Computed values

Crystal	Symmetry	System	Functional	Surface formation energy [J m-2]
Ta2V3B6	Cmmm	(101) slab	DFT-r2SCAN	3.17